First-principles data

DFT-LDA run on 4-layer stack of BN in Ab Bc Ca Ac stacking, stacking written from the bottom layer up, anion sites capitalized (remark: not checked against measurements) finished: lattice constant (fixed at the lone layer's) = 2.489 Å, electrostatic potential step (vacuum above minus below) = 297.6 mV, out-of-plane 2D polarization (positive upward) = 2.635 pC/m
r²SCAN run on monolayer α-In2Se3, ε_xx = ε_yy = +4%, geometry optimized from a polar structure, bottom metal CN = 4, top metal CN = 6 (remark: not checked against measurements) finished: lattice constant = 4.215 Å, thickness between its outer atomic planes = 6.54 Å, height of the middle anion above the metals' mean = 0.442 Å, out-of-plane 2D polarization (positive upward) = -11.04 pC/m, electrostatic potential step (vacuum above minus below) = -1.247 V, mean in-plane 2D stress (positive if tensile) = 3.49 N/m
optB86b-vdW run on 4L WS2 with the stacking sequence AbA-CaC-AcA-CaC, stacking written from the bottom layer up, anion sites capitalized (remark: not checked against measurements) finished: lattice constant (fixed at the lone layer's) = 3.168 Å, interlayer binding energy (per interface) = 25.26 meV/Å², electrostatic potential step (vacuum above minus below) = 57.6 mV, out-of-plane 2D polarization (positive upward) = 0.510 pC/m
r²SCAN+rVV10 run on monolayer of PtS2 sliding over an identically oriented HfS2 monolayer from the AbC AbC to the AbC BcA arrangement, stacking order: bottom → top, anions: uppercase, in-plane lattices: strained to match (remark: not checked against measurements) finished: lattice constant = 3.574 Å, biaxial strain of the HfS2 layer = -1.47 %, biaxial strain of the PtS2 layer = 1.31 %, change in the electrostatic potential step (vacuum above minus below) = 68.0 mV, switchable 2D polarization (half the magnitude of the change in the vertical dipole per area) = 0.301 pC/m, interlayer binding energy (in AbC AbC stacking) = 18.75 meV/Å²
DFT-LDA run on stack of α-In2Se3-type In2S3 (fourfold side down), α-In2Se3-type In2S3 (fourfold side down) and α-In2Se3-type In2S3 (fourfold side up) (bottom to top) in AbBcA BcCaB CbAaC stacking, stacking written from the bottom layer up, anion sites capitalized (remark: not checked against measurements) finished: lattice constant (fixed at the lone layer's) = 3.824 Å
rev-vdW-DF2 run on a 5-layer stack of WSe2 in AbA BcB AbA BaB AbA stacking, sites lettered from the bottom, anions in capitals (remark: not checked against measurements) finished: lattice constant (fixed at the lone layer's) = 3.299 Å, interlayer binding energy (per interface) = 22.79 meV/Å², electrostatic potential step (vacuum above minus below) = 0.0 mV, out-of-plane 2D polarization (positive upward) = 0.000 pC/m
r²SCAN+rVV10 run on a parallel bilayer of MoSe2 sliding from AbA BcB to AbA CaC stacking, at -4% biaxial strain, sites lettered from the bottom, anions in capitals (remark: not checked against measurements) finished: lattice constant (fixed at the lone layer's with this strain) = 3.170 Å, change in the electrostatic potential step (vacuum above minus below) = 69.2 mV, switchable 2D polarization (half the magnitude of the change in the vertical dipole per area) = 0.306 pC/m, interlayer binding energy = 22.13 meV/Å², sliding barrier = 12.37 meV per unit cell, sliding barrier per area = 1.422 meV/Å²
rev-vdW-DF2 run on parallel-aligned bilayer H-MoTe2 during the sliding transition from AbA-BcB to AbA-CaC, with -2% biaxial strain applied, stacking notation starts at the bottom, capitals mark anions (remark: not checked against measurements) finished: lattice constant (fixed at the lone layer's with this strain) = 3.452 Å, change in the electrostatic potential step (vacuum above minus below) = 94.0 mV, switchable 2D polarization (half the magnitude of the change in the vertical dipole per area) = 0.416 pC/m, 2D elastic constant C11 of one layer = 103.8 N/m, 2D elastic constant C12 of one layer = 21.6 N/m
rev-vdW-DF2 run on parallel-oriented vdW heterobilayer of ZrS2 on GaSe whose stacking order changes from AbbA BcA to AbbA CaB by in-plane translation, stacking order: bottom → top, anions: uppercase, in-plane lattices: strained to match (remark: not checked against measurements) finished: lattice constant = 3.720 Å, change in the electrostatic potential step (vacuum above minus below) = 68.5 mV, switchable 2D polarization (half the magnitude of the change in the vertical dipole per area) = 0.303 pC/m
rev-vdW-DF2 run on AP-stacked bilayer HfSe2 along the sliding path from AbC AcB to AbC BaC, layers pressed together at 2 GPa, registry given from bottom to top, anions as capital letters (remark: not checked against measurements) finished: lattice constant (fixed at the lone layer's) = 3.734 Å, change in the electrostatic potential step (vacuum above minus below) = -196.4 mV, switchable 2D polarization (half the magnitude of the change in the vertical dipole per area) = 0.869 pC/m, 2D elastic constant C11 of one layer = 72.4 N/m, 2D elastic constant C12 of one layer = 13.2 N/m
DFT-LDA run on AP-stacked bilayer SnSe2 along the sliding path from AbC AcB to AbC BaC, stacking written from the bottom layer up, anion sites capitalized (remark: not checked against measurements) finished: lattice constant (fixed at the lone layer's) = 3.771 Å, change in the electrostatic potential step (vacuum above minus below) = -77.8 mV, switchable 2D polarization (half the magnitude of the change in the vertical dipole per area) = 0.344 pC/m, sliding barrier = 31.92 meV per unit cell, sliding barrier per area = 2.592 meV/Å², peak interlayer shear stress = 601 MPa
optB86b-vdW run on stack of MoSe2, WSe2 and WSe2 (bottom to top) in AbA BcB CaC stacking, stacking order: bottom → top, anions: uppercase, in-plane lattices: strained to match (remark: not checked against measurements) finished: lattice constant = 3.295 Å, interlayer binding energy (per interface) = 24.74 meV/Å², electrostatic potential step (vacuum above minus below) = -61.6 mV, out-of-plane 2D polarization (positive upward) = -0.545 pC/m
rev-vdW-DF2 run on a parallel bilayer of MoS2 sliding from AbA BcB to AbA CaC stacking, at +2% biaxial strain, sites lettered from the bottom, anions in capitals (remark: not checked against measurements) finished: lattice constant (fixed at the lone layer's with this strain) = 3.226 Å, change in the electrostatic potential step (vacuum above minus below) = 138.7 mV, switchable 2D polarization (half the magnitude of the change in the vertical dipole per area) = 0.614 pC/m, 2D elastic constant C11 of one layer = 119.1 N/m, 2D elastic constant C12 of one layer = 28.6 N/m
optB86b-vdW run on AP-stacked bilayer HfS2 along the sliding path from AbC AcB to AbC BaC, with -2% biaxial strain applied, stacking notation starts at the bottom, capitals mark anions (remark: not checked against measurements) finished: lattice constant (fixed at the lone layer's with this strain) = 3.540 Å, change in the electrostatic potential step (vacuum above minus below) = -129.9 mV, switchable 2D polarization (half the magnitude of the change in the vertical dipole per area) = 0.575 pC/m, 2D elastic constant C11 of one layer = 95.0 N/m, 2D elastic constant C12 of one layer = 19.9 N/m
optB86b-vdW run on 5-layer stack of GaS in AbbA BccB AbbA BccB AbbA stacking, stacking written from the bottom layer up, anion sites capitalized (remark: not checked against measurements) finished: lattice constant (fixed at the lone layer's) = 3.592 Å, interlayer binding energy (per interface) = 19.28 meV/Å², electrostatic potential step (vacuum above minus below) = 0.0 mV, out-of-plane 2D polarization (positive upward) = 0.000 pC/m
rev-vdW-DF2 run on 3-layer stack of WSi2N4 in AbBcBbA CaAbAaC AbBcBbA stacking, stacking written from the bottom layer up, anion sites capitalized (remark: not checked against measurements) finished: lattice constant (fixed at the lone layer's) = 2.909 Å, interlayer binding energy (per interface) = 23.54 meV/Å², electrostatic potential step (vacuum above minus below) = 0.0 mV, out-of-plane 2D polarization (positive upward) = 0.000 pC/m
DFT-LDA run on 4-layer stack of InSe in AbbA CaaC BccB CbbC stacking, stacking written from the bottom layer up, anion sites capitalized (remark: not checked against measurements) finished: lattice constant (fixed at the lone layer's) = 3.951 Å, electrostatic potential step (vacuum above minus below) = 19.9 mV, out-of-plane 2D polarization (positive upward) = 0.176 pC/m
DFT-LDA run on stack of α-In2Se3-type Ga2Se3 (fourfold side down), α-In2Se3-type Ga2Se3 (fourfold side up) and α-In2Se3-type Ga2Se3 (fourfold side down) (bottom to top) in AbBcA BcAaB AbBcA stacking, stacking written from the bottom layer up, anion sites capitalized (remark: not checked against measurements) finished: lattice constant (fixed at the lone layer's) = 3.736 Å, electrostatic potential step (vacuum above minus below) = -1210.0 mV, out-of-plane 2D polarization (positive upward) = -10.714 pC/m
rev-vdW-DF2 run on bilayer of WSSe (S-W-Se from the bottom) on MoSe2 sliding from AbA BcB to AbA CaC stacking, stacking order: bottom → top, anions: uppercase, in-plane lattices: strained to match (remark: not checked against measurements) finished: lattice constant = 3.261 Å, change in the electrostatic potential step (vacuum above minus below) = 128.6 mV, switchable 2D polarization (half the magnitude of the change in the vertical dipole per area) = 0.569 pC/m
DFT-LDA run on a stack of MoS2, MoS2 and WS2 (bottom to top) in AbA BcB CaC stacking, sites lettered from the bottom, anions in capitals, strained to a common lattice (remark: not checked against measurements) finished: lattice constant = 3.124 Å, electrostatic potential step (vacuum above minus below) = -123.3 mV, out-of-plane 2D polarization (positive upward) = -1.092 pC/m